Computed values

ScMgLiTeO₆ in P1, #1, pair: Mg Sc by a learned potential -> minimum ΔE_swap for one atom pair (MLIP energies and geometries, no DFT relaxation) 0.10 eV, energy above the parent crystal of the most favorable other chemical ordering, from a machine-learning interatomic potential in cells optimized by it and not by DFT (smallest cells, or any if clearly below the parent) 1 meV atom⁻¹
Co₅FeSc₂B₂ in P4/mbm, #127, pair: Fe Sc by a learned potential -> minimum ΔE_swap for one atom pair (MLIP energies and geometries, no DFT relaxation) 1.03 eV, energy above the parent crystal of the most favorable other chemical ordering, from a machine-learning interatomic potential in cells optimized by it and not by DFT (smallest cells, or any if clearly below the parent) 58 meV atom⁻¹
V₅Nb₅K₆O₂₈ in Cm, #8, pair: Nb V by a learned potential -> minimum ΔE_swap for one atom pair (MLIP energies and geometries, no DFT relaxation) -0.22 eV, energy above the parent crystal of the most favorable other chemical ordering, from a machine-learning interatomic potential in cells optimized by it and not by DFT (smallest cells, or any if clearly below the parent) -3 meV atom⁻¹
Ga5Al3GeO14 in P1, pair: Al Ga by a learned potential -> minimum ΔE_swap for one atom pair (MLIP energies and geometries, no DFT relaxation) 0.01 eV, energy above the parent crystal of the most favorable other chemical ordering, from a machine-learning interatomic potential in cells optimized by it and not by DFT (smallest cells, or any if clearly below the parent) -1 meV atom⁻¹